Computed values

B2 PdAl (Pm-3m)
functional: MS-PBEl
electronic DOS in a window of about ±0.2 eV centered on the Fermi energy: 0.311 states/eV per atom
⟨vF⟩: 10.62 10⁵ m/s

molybdenum tetraboride (MoB4) (Immm)
functional: HISS
electronic DOS in a window of about ±0.2 eV centered on the Fermi energy: 0.059 states/eV per atom
isotropic shear modulus μ (Hill approximation): 279.8 GPa
E_Hill: 645.5 GPa
νH: 0.154
polycrystalline longitudinal elastic wave velocity vl: 11.08 km s⁻¹
polycrystalline shear wave velocity: 7.087 km s⁻¹

Ta3TiV2Pt2 (I4mm)
functional: DFT-PBEsol
theoretical band gap Eg: 0.0 eV

sodium ferrate (Na2FeO4) (Cmcm)
functional: PBE0
theoretical band gap Eg: 3.6 eV

CsRb2RhO4 (I-4m2), -3% [001] uniaxial strain
functional: DFT-r2SCAN
volume: 20 Å³ per atom

Ba3LaAg4 (R-3m)
functional: PET-OMAD-S (machine-learned potential)
E_form: -0.2 eV/atom

Al4SnSb2Se (I-42m)
functional: DFT-HSE06
CBM effective mass: 0.19 m_0

Ca3Al3Sn2VO14 (P321)
functional: PBEsol+DMFT
max. long-lived d moment (PM state): 0.000 μ_B
max. instantaneous d moment: 1.429 μ_B

SnGeSeTe (R3m)
functional: DFT-PBEsol
volume: 26 Å³ per atom

MgAl2B6 (P6/mmm)
functional: AM05
volume: 9 Å³ per atom

Sn2FeTe2F2 (P-4m2)
functional: DFT-PBEsol
unit cell dimension a: 4.119 Å
lattice constant c: 8.809 Å
density: 6.517 g/cm³
⟨dNN⟩: 2.508 Å

Nb3Ni2 (P63/mmc), +2.25% shear strain between [11-20] and [0001]
functional: DFT-PBEsol
electronic DOS in a window of about ±0.2 eV centered on the Fermi energy: 1.261 states/eV per atom
ΔE vs. the undeformed cell: 1.889 meV per atom
shear stress component: 1.637 GPa

C14H8N2Se3 (Pca2_1), P = 2 GPa
functional: rVV10
remark: doubtful
hole effective mass mh* harmonically averaged over directions: 4.355 m_0

Hf4NbN4 (I4/m)
functional: WC
electronic DOS in a window of about ±0.2 eV centered on the Fermi energy: 0.334 states/eV per atom

Sc2Pt9Ga (P4/mmm)
functional: MACE-MPA-0 (machine-learned potential)
bulk modulus: 198 GPa

ScTi2B6 (P6/mmm), in the unit cell of ScV2B6
functional: DFT-r2SCAN
bulk modulus: 302 GPa